Computed values

Q: What does PBEsol give for Hf4ZrN4 (#87) (-1% biaxial strain in the (001) plane)?
A: The average volume per atom is 12.6 Å^3/atom.

Q: What does PET-OMat-S (machine-learned potential) give for Ti2HfZrRh12 (#139)?
A: The Hill-averaged shear modulus G_H is 113.9 GPa, the Young's modulus (Voigt–Reuss–Hill average) is 291.1 GPa, the elastic stiffness c11 is 319.3 GPa, the elastic stiffness c12 is 166.1 GPa, the elastic stiffness c13 is 167.5 GPa and the elastic stiffness c33 is 319.9 GPa.

Q: What does WC give for MgHgZn3S5 (#44)?
A: The average volume per atom is 21.0 Å^3/atom.

Task: estimate the r2SCAN result for NbAs (#109) (+0.75% shear strain between [100] and [001]).
Answer: average nearest-neighbour interatomic distance 2.622 Å, smallest first-neighbour distance of arsenic 2.619 Å and longest As–neighbour distance in the first coordination sphere 2.631 Å

Q: What does vdW-DF-cx give for Rb4F3Br (#47)?
A: The ΔH_f is -2.67 eV per atom.

Q: What does r2SCANh give for CrPt2In (P4/mmm) (-1.2% biaxial strain in the (001) plane)?
A: The maximum site-projected spin moment is 3.856 Bohr magnetons.

Q: What does HSE06 give for RbBrI6 (#166)?
A: The theoretical minimum direct energy gap is 2.062 eV and the directional harmonic mean hole mass ⟨1/m_h*⟩⁻¹ is 1.447 m₀.

Task: estimate the WC result for WMoIrCu (Pmm2) (+2% uniaxial strain along [010]).
Answer: theoretical E_gap 0.00 eV

Q: What does r2SCAN give for Hf3Fe4Al (R-3m)?
A: The density of electronic states g(E) within roughly 0.2 eV on either side of the Fermi level is 0.645 states/eV per atom, the Hill-averaged shear modulus G_H is 104.3 GPa, the Young's modulus (Voigt–Reuss–Hill average) is 263.7 GPa, the elastic stiffness c11 is 319.3 GPa, the elastic stiffness c12 is 110.4 GPa and the elastic stiffness c13 is 127.4 GPa.

Q: What does r2SCAN+D3(BJ) give for C12H12Cl4AuN2 (P-1) (remark: doubtful: a missing or small moment may come from starting with too little spin, or none)?
A: The theoretical E_gap is 0.00 eV.

Task: estimate the r2SCAN result for LaRu12 (#139) (on the lattice of LaFe12).
Answer: average nearest-neighbour interatomic distance 2.479 Å and avg. 1NN shell distance (Ru site) 2.622 Å

Task: estimate the HSE06 result for AlBNP (C2/m) (at 5 GPa).
Answer: theoretical E_gap 2.09 eV

Task: estimate the rVV10 result for C10H10Cl2CdN6O2 (#2) (at 2 GPa) (remark: without LO-TO splitting).
Answer: highest Γ-point phonon frequency 3404 cm^-1

Task: estimate the rev-vdW-DF2 result for Hf2TiSiO8 (#10).
Answer: theoretical minimum direct energy gap 2.153 eV

Task: estimate the r2SCAN result for Ti3WAlCo (#38).
Answer: density of electronic states g(E) within roughly 0.4 eV on either side of the Fermi level 0.717 states/eV per atom, spin polarisation near the Fermi level 15.20 % and maximum site-projected spin moment 1.604 Bohr magnetons

Task: estimate the MACE-MPA-0 (machine-learned potential) result for Fe3CoPt2Ni2 (#47).
Answer: average volume per atom 12.7 Å^3/atom

Task: estimate the BEEF-vdW result for MgFeIr (Imma) (spins up-up-down-down).
Answer: density of electronic states g(E) within roughly 0.4 eV on either side of the Fermi level 0.893 states/eV per atom, maximum site-projected spin moment 2.237 Bohr magnetons and relative energy ΔE (FM start = 0) 22.48 meV per Fe atom

Q: What does PBEsol give for CrPt5P (#123) (spins alternating (110) planes)?
A: The D_calc is 16.92 g/cm3 and the average nearest-neighbour interatomic distance is 2.521 Å.

Task: estimate the HSEsol result for Rb2MnI6 (#225).
Answer: theoretical E_gap 0.00 eV

Q: What does HSEsol give for SrTiV2O8 (P-3) (on the lattice of SrGeV2O8)?
A: The theoretical minimum direct energy gap is 4.308 eV.

Q: What does TM give for PtCu5Al4 (#156) (-1.2% biaxial strain in the (0001) plane) (remark: doubtful)?
A: The density of electronic states g(E) within roughly 0.2 eV on either side of the Fermi level is 0.298 states/eV per atom.

Task: estimate the HISS result for FeCoF6 (R-3).
Answer: magnetic moment per atom 0.12 μB per atom

Task: estimate the r2SCAN result for Cd2Zn8Se3STe6 (#6).
Answer: average volume per atom 27.0 Å^3/atom

Task: estimate the MACE-MPA-0 (machine-learned potential) result for YScZr6Cu4 (#107).
Answer: average volume per atom 20.2 Å^3/atom